elemental silicon (Si), P–S defect pair (P_Si–S_Si) | r2SCAN meta-GGA | transition level above valence band (+1/0): 0.72 eV